Crystal  Symmetry  Method  Y 4d electron count per atom (filled states)  Normalized first moment of the occupied Y 4d projected density of states about the VBM [eV]  Ga 4s electron count per atom (filled states)  Normalized first moment of the occupied Ga 4s projected density of states about the VBM [eV]  Ga 4p electron count per atom (filled states)  Normalized first moment of the occupied Ga 4p projected density of states about the VBM [eV]
YGa2BO6  C2/c  r²SCAN  1.1  -2.44  0.5  -5.63  0.8  -3.36